Within rev-vdW-DF2, CCHCHCHC adsorbed on the Mo (110) facet is found to have a minimum adsorbate–surface C–Mo distance of 2.03 Å, a longest C-C bond length in the adsorbate of 1.44 Å and a C–H bond distance in the adsorbate of 1.10 Å.